Simulation summary

CsInO2 (space group I-42d); DFT (r2SCAN); r2SCAN gap without the coupling 2.48 eV
C₁₄H₈N₆O₄Pb (space group P2₁2₁2); DFT (r2SCAN); r2SCAN gap without the coupling 2.19 eV
shimazakiite-4O (Ca₂B₂O₅); DFT (r2SCAN); r2SCAN gap without the coupling 5.40 eV
Ba3Ca2(PO4)3F (space group P63/m); DFT (r2SCAN); r2SCAN gap without the coupling 5.90 eV